Calculated properties

Task: estimate the r2SCAN result for Ac2CrTeO8 in P-1.
Answer: electric field gradient Vzz at Te 12.9 ×10²¹ V/m² and EFG asymmetry (Te) 0.85